monoclinic pentavanadium octasulfide (space group C2/m, no. 12) was studied in r2SCAN, where its incompressibility equals 71 GPa.
monoclinic IrTe₂S₆ (space group C2/m, no. 12) was studied in r²SCAN+rVV10, where its incompressibility equals 34 GPa.
orthorhombic Na₂Pd(NO₂)₄ (space group Pna2₁, no. 33) was studied in r2SCAN, where its incompressibility equals 26 GPa.
monoclinic Sr₃ZrV₂O₉ (space group C2, no. 5) was studied in r²SCAN+U, where its incompressibility equals 164 GPa.
Within r2SCAN, monoclinic MgAg₄Ga₃ (space group C2/m, no. 12) is found to have an incompressibility of 81 GPa.
rhombohedral Zr₂PtZn₁₆ (space group R3m, no. 160) was studied in r2SCAN, where its incompressibility equals 118 GPa.
Within r2SCAN, hexagonal Nb₂Fe₃Ge (space group P6₃/mmc, no. 194) is found to have an incompressibility of 175 GPa.
Ca6MgAg5 (space group P2/m) was studied in r2SCAN, where its incompressibility equals 36 GPa.